Simulation summary

[r²SCAN] low-density amorphous structure of InGaZnO4 at 5.53 grams per cubic centimetre, Ga atom (bonded to 4 O; 3.54 Å from the defect) at an O vacancy holding one H (charge -1; as H on metal; the missing O was bonded to 1 In, 1 Ga and 2 Zn; nearest metals Zn at 1.9 Å, Ga at 1.9 Å, In at 2.3 Å, Zn at 2.4 Å and Ga at 3.5 Å) (remark: not checked against measurements; a learned potential made the glass; it may ionize in a larger cell; metals trap two of the electrons, and in HSE06 such forms are almost never as stable as charge +1; without the cell's charged background, about 0.2 eV higher per unit of positive charge; with the core hole its sign may differ): Ga 1s binding energy shift without final-state effects, relative to the Ga average in the defect-free film = -0.14 eV, Ga 1s binding energy shift in the initial-state approximation, relative to the same atom without the defect = 0.08 eV
[r²SCAN] amorphous phase of In-Ga-Zn-O with 2:2:1 cation stoichiometry, Ga atom (bonded to 4 O; 3.78 Å from the defect) at interstitial H (charge -1; as H on metal; nearest metals Zn at 1.6 Å, In at 2.3 Å, In at 2.6 Å, Ga at 3.4 Å and In at 3.6 Å) (remark: not checked against measurements; a learned potential made the glass; usually not the lowest form at this charge; without the cell's charged background, about 0.2 eV higher per unit of positive charge; with the core hole its sign may differ): Ga 1s binding energy shift without final-state effects, relative to the Ga average in the defect-free film = -0.04 eV, Ga 1s binding energy shift in the initial-state approximation, relative to the same atom without the defect = 0.03 eV